Within r2SCAN on r2SCAN+rVV10 geometries, an isolated slab with 6 metal-atom layers built from bulk ferroelectric Pca21 Hf0.5Zr0.5O2 in the (100) orientation (polar axis c, Hf and Zr in alternate planes, with 1 × (3 O replaced by 2 N) on each face per 26 Å² cell) (remark: not checked against measurements) is found to have a surface energy (mean of both faces, relative to the crystal and free NH3 and H2O at 0 K) of 5.20 J/m², an energy relative to the bulk monoclinic (P21/c) phase and free NH3 and H2O at 0 K of 1433.9 meV per cation, an energy of the crystal that it was cut from relative to the bulk monoclinic (P21/c) phase of 54.6 meV per cation, an energy change from the bare film (per 3 O replaced by 2 N, taking up NH3 and giving off H2O, negative if favorable) of 5.726 eV and a vacuum level at the polarization's positive face minus that at its negative face of -0.26 eV.

a free-standing (110) film of 8 cation layers cut from monoclinic (P21/c) ZrO2 (with 1 × (O replaced by 2 F) on each face per 39 Å² cell) was studied in PBEsol on r2SCAN+rVV10 geometries (remark: not checked against measurements), where its surface energy (mean of both faces, relative to the crystal and free HF and H2O at 0 K) equals 0.31 J/m², its energy relative to the bulk monoclinic (P21/c) phase and free HF and H2O at 0 K equals 94.1 meV per cation, its energy change from the bare film (per O replaced by 2 F, taking up HF and giving off H2O, negative if favorable) equals -2.549 eV and its magnitude of the difference between its faces' vacuum levels equals 0.00 eV.

a free-standing (101) film of 5 cation layers cut from tetragonal (P42/nmc) HfO2 (indexed on a 3.6 × 3.6 × 5.2 Å cell, at -3% biaxial strain, bare) was studied in one-shot HSE06 on r2SCAN+rVV10 orbitals and geometries (remark: not checked against measurements), where its surface energy (mean of both faces, relative to the equally strained crystal) equals 1.22 J/m², its energy relative to the bulk monoclinic (P21/c) phase without strain equals 448.3 meV per cation and its energy of the equally strained crystal that it was cut from relative to the bulk monoclinic (P21/c) phase without strain equals 127.6 meV per cation.

Within one-shot HSE06 on r2SCAN+rVV10 orbitals and geometries, a freestanding anatase-phase (I41/amd) TiO2 nanosheet with (110) faces and 12 cation layers (adsorbate density 1 H2O/25 Å² on each face) (remark: the same calculation in r2SCAN+rVV10 missed its lab check) is found to have a surface energy (mean of both faces, relative to the crystal and free H2O at 0 K) of 0.33 J/m² and an energy change from the bare film (per H2O taken up, negative if favorable) of -1.412 eV.